{"compound": "gas-phase dissociative ionization e⁻ + Ti(NH2)2(NMe2) → Ti(NH2)2 + NMe2⁺ + 2 e⁻", "method": "B2GP-PLYP-D3(BJ)//ωB97X-D3(BJ)", "remark": "not checked against measurements; a ground state's spin is unsure; the ion is taken intact, though it has a lower isomer", "0 K thermochemical limit for the reaction [eV]": 12.48}
{"compound": "gas-phase dissociative electron attachment e⁻ + ZnH(OSiMe3) → ZnH⁻ + OSiMe3", "method": "PBE0-D3(BJ)//ωB97X-D3(BJ)", "remark": "not checked against measurements", "0 K thermochemical limit for the reaction [eV]": 3.62}
{"compound": "gas-phase DEA reaction TeO2 + e⁻ → TeO⁻ + O", "method": "r2SCAN-D4//ωB97X-D3(BJ)", "remark": "not checked against measurements", "0 K thermochemical limit for the reaction [eV]": 2.14}
{"compound": "the gas-phase dissociative ionization e⁻ + SeHBr → SeH + Br⁺ + 2 e⁻", "method": "CCSD(T)//ωB97X-D3(BJ)", "remark": "not checked against measurements", "0 K thermochemical limit for the reaction [eV]": 13.71}
{"compound": "the gas-phase dissociative ionization e⁻ + HfCl4(NHMe2) → HfCl4 + HNMe2⁺ + 2 e⁻", "method": "r2SCAN-D4//ωB97X-D3(BJ)", "remark": "not checked against measurements", "0 K thermochemical limit for the reaction [eV]": 9.01}
{"compound": "the gas-phase dissociative ionization e⁻ + tBuI → tBu + I⁺ + 2 e⁻", "system": "parent molecule: tert-butyl iodide", "method": "r2SCAN-D4//ωB97X-D3(BJ)", "0 K thermochemical limit for the reaction [eV]": 12.45}
{"compound": "gas-phase ion-pair formation e⁻ + Ge(OH)(dmamp) → Ge(dmamp)⁺ + OH⁻ + e⁻", "system": "dmamp: 1-dimethylamino-2-methyl-2-propoxo", "method": "r2SCAN-D4//ωB97X-D3(BJ)", "remark": "not checked against measurements", "0 K thermochemical limit for the reaction [eV]": 7.95}
{"compound": "the gas-phase dissociative ionization e⁻ + RhH(PF3)3 → RhH(PF3)2 + PF3⁺ + 2 e⁻", "method": "r2SCAN-D4//ωB97X-D3(BJ)", "remark": "not checked against measurements", "0 K thermochemical limit for the reaction [eV]": 12.88}